Computed values

Within DFT-r2SCAN, tetragonal Sc6RuRh [I4/mmm, No. 139] is found to have a permittivity at 633 nm (ε1) of 2.3 and a permittivity at 633 nm (ε2) of 13. Within r²SCAN+rVV10, tetragonal ordered In0.8Ga0.2Br [I4/m, No. 87] is found to have an energy above hull of 100 meV/atom, a cohesive energy of 2.73 eV/atom and a density of 4.58 g/cm³.